{"formula": "Bi solute atom at the [001] symmetric tilt Σ5 (310) grain boundary in face-centred cubic Cu", "case": "area per solute atom of 0.81 nm²", "xc": "r²SCAN", "remark": "this method missed its lab check", "solute segregation energy to the lowest-energy site from a substitutional site in bulk Cu (negative if bound) [eV]": -1.56}